{"compound": "monoclinic Cu₃Pt₄Cr", "space_group": "#12", "system": "palladium atom occupying a copper lattice site (next to 4 Cr and 8 Pt), 1 of 12 replaced", "method": "HSE12s", "remark": "doubtful: the average over energy may be far from the value at the Fermi level itself, and can even change the other way", "near-EF spin polarization [%]": 13.53}
{"compound": "rhombohedral CrTi₃Cu₂S₈", "space_group": "#166", "system": "neutral copper antisite on the titanium site, 28-site supercell, all Δμ = 0 relative to the elemental phases", "method": "PET-OMat-S (machine-learned potential)", "remark": "not the ground state", "ΔEf [eV]": 3.79}
{"compound": "YRhAl4Ge2", "space_group": "R-3m", "system": "neutral Ge vacancy, 32-atom cell", "method": "DFT-r2SCAN", "electronic DOS in a window of about ±0.4 eV centered on the Fermi energy [states/eV per atom]": 0.276}
{"compound": "monoclinic ordered Ca₂IrRhAl₀.₅Ga₀.₅", "space_group": "#5", "method": "DFT-r2SCAN", "cell volume per atom [A^3/atom]": 20.4}